Calculated properties

r2SCAN+rVV10 run on As4S3 (space group P213, cubic) finished: B0 = 11 GPa [experimental value: As4S3 (β, Pnma): bulk modulus 17 GPa (298 K, isothermal)]
r2SCAN meta-GGA run on CsAu (space group Fm-3m, cubic) finished: magnetization M = 0.0 μB per atom
r2SCAN meta-GGA run on K2SnSi3O9·H2O (space group P21/c, monoclinic), (001)-oriented surface finished: ionization potential (IP) = 5.8 eV
r2SCAN+rVV10 run on XeF2 (space group I4/mmm, tetragonal) finished: magnetization M = 0.0 μB per atom
r2SCAN+U+rVV10 run on BeCo2O4 (space group Fd-3m, cubic), temperature: 300 finished: lattice thermal conductivity along the most conductive direction at 300 K (BTE, r2SCAN+U) = 88.83 W/m-K, orientation-averaged κph at 300 K with all elements monoisotopic (Boltzmann transport, r2SCAN with a Hubbard U correction) = 89.02 W/m-K, four-phonon scattering fraction for heat-carrying modes at 300 K from the Boltzmann transport equation with r2SCAN+U = 2.0 %, thermal-conductivity-weighted median phonon mean free path Λ50 at 300 K (Boltzmann transport, r2SCAN with Hubbard U) = 130.1 nm, κL along a at 300 K (BTE, r2SCAN+U) = 88.83 W/m-K, lattice contribution to the thermal conductivity along b at 300 K (Peierls–Boltzmann equation, r2SCAN with a Hubbard U correction) = 88.83 W/m-K
Boltzmann equation in r2SCAN+U run on MgNiPt2O6 (space group R3, rhombohedral), temperature: 300 (remark: without scattering by spins) finished: isotropically averaged lattice contribution to the thermal conductivity at 300 K (DFT+U, r2SCAN functional) = 20.9 W/m-K, minimum over directions of the lattice thermal conductivity κl at 300 K from Boltzmann transport using r2SCAN with a Hubbard U correction = 14.10 W/m-K, ratio of κph along the most conductive direction to that along the least conductive (300 K, Boltzmann equation, r²SCAN+U) = 1.72
r2SCAN meta-GGA run on Mg2AlB4O (space group R-3m), (0001) surface (remark: perhaps lowered by a distortion) finished: γ_surf = 2.0 J/m^2
r2SCAN meta-GGA run on Al2CO (space group Pna21, orthorhombic) finished: ρ = 3.06 g/cm^3, E_compound − E_competing phases = 82 meV per atom, cohesive energy (E_coh) = 5.84 eV atom⁻¹ [experimental value: Al2CO (wurtzite, P63mc): density 3.09 g/cm³ (X-ray density)]
r2SCAN+U run on VOF (space group P21/m) finished: B0 = 116 GPa
r2SCAN meta-GGA run on Zr4AsP3 (space group P-6m2, hexagonal), spin-orbit: if heavy finished: lowest principal value of ρe-ph at 300 K from r2SCAN with any correction for spin-orbit interaction = 24.48 μΩ·cm, maximum-to-minimum directional resistivity ratio from r2SCAN with any spin-orbit coupling correction = 1.88, phonon-limited electrical resistivity at 77 K from the Ziman formula = 3.54 μΩ·cm, phonon-limited TCR at 300 K (r2SCAN, including any SOC correction) = 0.383 % per K, electron Drude lifetime τD at T = 300 K from r2SCAN, with spin–orbit correction if any = 18.5 fs, plasma energy ħω_p calculated with r2SCAN, including any SOC shift = 3.02 eV
r2SCAN meta-GGA run on YGaAs2 (space group Pna21, orthorhombic) finished: ρ = 5.41 g/cm^3, E_compound − E_competing phases = 272 meV per atom, cohesive energy (E_coh) = 4.04 eV atom⁻¹
r2SCAN meta-GGA run on Ba3CaCe4P8 (space group R-3m, rhombohedral) finished: ρ = 4.66 g/cm^3, E_compound − E_competing phases = 61 meV per atom, cohesive energy (E_coh) = 4.65 eV atom⁻¹
HSE06 hybrid DFT run on Ba4BiSb3O12 (space group R-3, rhombohedral) finished: calculated energy band gap = 2.0 eV
DD-RSH-CAM with spin-orbit coupling run on BiNbO2(SeO3)2 (space group Aem2, orthorhombic) finished: calculated energy band gap = 4.5 eV
r2SCAN meta-GGA run on Fe3Pd2 (space group P4/mmm, tetragonal) finished: B0 = 173 GPa
r2SCAN meta-GGA run on Ca4AuTe3 (space group Pm-3m, cubic) finished: majority-minus-minority spin polarisation of the current = 89 %, min. plasma freq. over all directions = 1.76 eV, largest principal plasma frequency = 1.76 eV, ρλ product = 53.1 10⁻¹⁶ Ω m², resistivity–mean free path product along the most favorable axis = 53.1 10⁻¹⁶ Ω m², resistivity scaling figure of merit ρ0 × λ (worst axis) = 53.1 10⁻¹⁶ Ω m²